Calculated properties

| compound | symmetry | theory | remark | e34 [C/m2] | e36 [C/m2] |
|---|---|---|---|---|---|
| monoclinic AlGaMgTe2Se2 | No. 5 | r2SCAN+rVV10 and r2SCAN | signs depend on the cell's orientation | -0.08 | 0.02 |